DFT results

At the SevenNet-l3i5 (machine-learned potential) level, NbB$_4$ (No. 194) shows a second-order elastic constant C$_{44}$ of 87.10 GPa, a polycrystalline Poisson's ratio ν (Hill average) of 0.285, a polycrystalline longitudinal elastic wave velocity v$_l$ of 9.238 km s⁻¹, a polycrystalline transverse sound velocity of 5.064 km s⁻¹ and a Debye temperature Θ$_D$ from the average sound velocity of 804.6 K. According to PET-OMat-S (machine-learned potential), ordered Mg$_{0.25}$Hg$_{0.5}$Zn$_{0.25}$Te (No. 115) has a second-order elastic constant C$_{44}$ of 20.10 GPa, a polycrystalline Poisson's ratio ν (Hill average) of 0.319, a polycrystalline longitudinal elastic wave velocity v$_l$ of 3.006 km s⁻¹, a polycrystalline transverse sound velocity of 1.549 km s⁻¹ and a Debye temperature Θ$_D$ from the average sound velocity of 158.9 K. At the SevenNet-l3i5 (machine-learned potential) level, Ga$_3$RuFe$_2$ (No. 123) shows a second-order elastic constant C$_{44}$ of 54.28 GPa, a polycrystalline Poisson's ratio ν (Hill average) of 0.373, a polycrystalline longitudinal elastic wave velocity v$_l$ of 4.870 km s⁻¹, a polycrystalline transverse sound velocity of 2.191 km s⁻¹ and a Debye temperature Θ$_D$ from the average sound velocity of 315.4 K. According to SevenNet-0 (machine-learned potential), AcLiPH (No. 129) has a second-order elastic constant C$_{44}$ of 46.13 GPa, a polycrystalline Poisson's ratio ν (Hill average) of 0.287, a polycrystalline longitudinal elastic wave velocity v$_l$ of 4.024 km s⁻¹, a polycrystalline transverse sound velocity of 2.199 km s⁻¹ and a Debye temperature Θ$_D$ from the average sound velocity of 278.2 K. At the PET-OMAD-S (machine-learned potential) level, delafossite AlAgO$_2$ (No. 166) (at 12 GPa) shows a second-order elastic constant C$_{44}$ of 9.97 GPa and a polycrystalline Poisson's ratio ν (Hill average) of 0.374. At the PBEsol level, Ga$_5$PdLa (No. 123) shows a second-order elastic constant C$_{44}$ of 42.64 GPa, a polycrystalline Poisson's ratio ν (Hill average) of 0.263, a polycrystalline longitudinal elastic wave velocity v$_l$ of 4.447 km s⁻¹, a polycrystalline transverse sound velocity of 2.520 km s⁻¹ and a Debye temperature Θ$_D$ from the average sound velocity of 310.9 K. According to PET-OMat-S (machine-learned potential), In$_2$BaP$_2$ (No. 194) has a second-order elastic constant C$_{44}$ of 35.22 GPa, a polycrystalline Poisson's ratio ν (Hill average) of 0.216, a polycrystalline longitudinal elastic wave velocity v$_l$ of 4.224 km s⁻¹, a polycrystalline transverse sound velocity of 2.542 km s⁻¹ and a Debye temperature Θ$_D$ from the average sound velocity of 273.3 K. According to MACE-MPA-0 (machine-learned potential), IrPdNi2Ge2 (P4mm) has a second-order elastic constant C$_{44}$ of 25.30 GPa, a polycrystalline Poisson's ratio ν (Hill average) of 0.408, a polycrystalline longitudinal elastic wave velocity v$_l$ of 4.491 km s⁻¹, a polycrystalline transverse sound velocity of 1.772 km s⁻¹ and a Debye temperature Θ$_D$ from the average sound velocity of 250.7 K.